Computed values

With DFT-HSE06, we obtain for a freestanding sheet of ZnTe a theoretical band gap of 1.85 eV.

Calculations on CuAl (P-6m2) (uniaxial strain ε = -2.25% along [0001]) with DFT (LDA) yield a theoretical band gap of 0.00 eV. As measured, unstrained CuAl (C2/m) has a band gap of 0 eV (metallic, no gap).

Calculations on Ge₂SiN₄ (I-42d) (under biaxial strain of -2.25% in the (100) plane) with DFT (LDA) yield a theoretical band gap of 2.80 eV.

With optB86b-vdW, we obtain for SrCaTi₂O₆ (R3m) a theoretical band gap of 2.21 eV.

With PBE0, we obtain for GeSiN₂O (Cm) (under biaxial strain of -1.2% in the (001) plane) a theoretical band gap of 6.25 eV.

With DFT-PBEsol, we obtain for a freestanding sheet of BN a theoretical band gap of 4.65 eV.

With DFT-PBEsol, we obtain for a sheet of VSnS2Se2 a theoretical band gap of 0.00 eV.

Calculations on ordered WS₁.₂Se₀.₈ (Cm) ((001) in-plane biaxial strain of -2.4%, no out-of-plane cell relaxation) with GFN1-xTB (tight binding) yield a theoretical band gap of 1.36 eV.